formula & functional & separation between the metal and substrate slabs [angstrom] \\
\hline
Nb (110) deposited on CaZrO3 (001) & r²SCAN+rVV10 & 1.50 \\